Formula & Space group & Case & Theory & Remark & Result \\
\hline
Ba$_3$SrBiSb & No. 47 & m/n superlattice, m = 2, n = 2 & PBE & - & average volume per atom 43.9 Å³/atom \\
CuI & - & sheet, two layers, turned 180°, I over I & PBE+D3(BJ) & - & lattice parameter a 4.078 Å; mean NN distance 2.592 Å; thickness between the outermost atoms 11.57 Å; interlayer separation d (center to center) 7.712 Å \\
Na$_2$Sb$_2$S$_3$Te & No. 8 & - & PET-OMat-S (machine-learned potential) & - & ΔE$_f$ -0.59 eV atom⁻¹ \\
ScSbSe$_2$Te & - & atomically thin sheet, untwisted bilayer, Te over deeper-lying Se & r2SCAN & doubtful: the smearing may have much effect on the result & electron affinity (EA) 3.79 eV \\
ZrSnSi$_4$C$_2$Ge$_4$ & No. 25 & m/n superlattice, m = 2, n = 2 & TPSS & doubtful: it includes the strain energy of another functional's geometry & ΔE$_f$ 0.23 eV atom⁻¹ \\
MoWSe$_3$Te & No. 156 & m/n superlattice, m = 1, n = 1 & HSE06@PBE & - & theoretical band-gap energy 1.06 eV \\
antimony telluride (Sb$_2$Te$_3$) & - & atomically thin sheet, 2L, θ = 180°, Te atop Te & PBE+D3(BJ) & - & binding energy per unit area between the two layers 0.239 J m-2 \\
ordered GaSe$_{0.5}$S$_{0.5}$ & - & atomically thin sheet, bilayer, 0° twist, S atop Se & rSCAN & - & theoretical band-gap energy 2.25 eV \\